{"compound": "EuCo2GeSi", "space_group": "I4mm", "system": "(001) surface", "method": "RPBE", "adsorption energy of atomic nitrogen at the GGA-RPBE level [eV]": -0.98}
{"compound": "ThRu3C(111) surface", "space_group": "Pm-3m", "method": "RPBE", "adsorption energy of atomic nitrogen at the GGA-RPBE level [eV]": -1.17}
{"compound": "YNiGa", "space_group": "Pnma", "system": "(101) surface", "method": "RPBE", "adsorption energy of atomic nitrogen at the GGA-RPBE level [eV]": -1.08}
{"compound": "GdZrSb(001) surface", "space_group": "I4/mmm", "method": "RPBE", "adsorption energy of atomic nitrogen at the GGA-RPBE level [eV]": 0.51}
{"compound": "HoNiC2(111) surface", "space_group": "Amm2", "method": "RPBE", "adsorption energy of atomic nitrogen at the GGA-RPBE level [eV]": -0.77}
{"compound": "A15 Nb3Ga(100) surface", "method": "RPBE", "adsorption energy of atomic nitrogen at the GGA-RPBE level [eV]": -2.21}
{"compound": "NiRhIr2", "space_group": "P4/nmm", "system": "(111) surface", "method": "RPBE", "adsorption energy of atomic nitrogen at the GGA-RPBE level [eV]": -0.18, "adsorption energy of atomic oxygen at the GGA-RPBE level [eV]": 0.10, "RPBE adsorption energy difference E_ads(N) − E_ads(O) [eV]": -0.29}
{"compound": "La2Rh2Al(100) surface", "space_group": "C2/c", "method": "RPBE", "adsorption energy of atomic nitrogen at the GGA-RPBE level [eV]": -1.13}
{"compound": "YNiAl2(010) surface", "space_group": "Cmcm", "method": "RPBE", "adsorption energy of atomic nitrogen at the GGA-RPBE level [eV]": -1.49}
{"compound": "NdNi2Si2(001) surface", "space_group": "I4/mmm", "method": "RPBE", "adsorption energy of atomic nitrogen at the GGA-RPBE level [eV]": -0.90}
{"compound": "LaNiSi(112) surface", "space_group": "I4_1md", "method": "RPBE", "adsorption energy of atomic nitrogen at the GGA-RPBE level [eV]": -0.99}
{"compound": "Gd4Ru3Pd", "space_group": "Im-3m", "system": "(110) surface", "method": "RPBE", "adsorption energy of atomic nitrogen at the GGA-RPBE level [eV]": -1.26}
{"compound": "LaZnGa(101) surface", "space_group": "Pnma", "method": "RPBE", "adsorption energy of atomic nitrogen at the GGA-RPBE level [eV]": -1.05}
{"compound": "LaOs2B2(111) surface", "space_group": "Fddd", "method": "RPBE", "adsorption energy of atomic nitrogen at the GGA-RPBE level [eV]": -0.90}
{"compound": "Th2GaAs(001) surface", "space_group": "P4/mmm", "method": "RPBE", "adsorption energy of atomic nitrogen at the GGA-RPBE level [eV]": -1.18}
{"compound": "CaFe2Si2(101) surface", "space_group": "I4/mmm", "method": "RPBE", "adsorption energy of atomic nitrogen at the GGA-RPBE level [eV]": -0.08}
{"compound": "YRu2Si2(001) surface", "space_group": "I4/mmm", "method": "RPBE", "adsorption energy of atomic nitrogen at the GGA-RPBE level [eV]": 0.14}
{"compound": "ErZrRu2(110) surface", "space_group": "Fm-3m", "method": "RPBE", "adsorption energy of atomic nitrogen at the GGA-RPBE level [eV]": -1.20}
{"compound": "Y3PdAg2In3(11-21) surface", "space_group": "P-62m", "method": "RPBE", "adsorption energy of atomic nitrogen at the GGA-RPBE level [eV]": -0.97}
{"compound": "BaLaGe(101) surface", "space_group": "Pnma", "method": "RPBE", "adsorption energy of atomic nitrogen at the GGA-RPBE level [eV]": -1.06}
{"compound": "UIr2Si2(103) surface", "space_group": "I4/mmm", "method": "RPBE", "adsorption energy of atomic nitrogen at the GGA-RPBE level [eV]": -1.44, "adsorption energy of atomic oxygen at the GGA-RPBE level [eV]": -1.76, "RPBE adsorption energy difference E_ads(N) − E_ads(O) [eV]": 0.32}
{"compound": "YRuSi2(100) surface", "space_group": "P2_1/m", "method": "RPBE", "adsorption energy of atomic nitrogen at the GGA-RPBE level [eV]": -1.02, "adsorption energy of atomic oxygen at the GGA-RPBE level [eV]": -1.98, "RPBE adsorption energy difference E_ads(N) − E_ads(O) [eV]": 0.96}
{"compound": "TiTcGe(11-21) surface", "space_group": "P-62m", "method": "RPBE", "adsorption energy of atomic nitrogen at the GGA-RPBE level [eV]": -1.40}
{"compound": "Rh6AsP2", "space_group": "I4/mmm", "system": "(001) surface", "method": "RPBE", "adsorption energy of atomic nitrogen at the GGA-RPBE level [eV]": 0.14, "adsorption energy of atomic oxygen at the GGA-RPBE level [eV]": 1.14, "RPBE adsorption energy difference E_ads(N) − E_ads(O) [eV]": -1.00}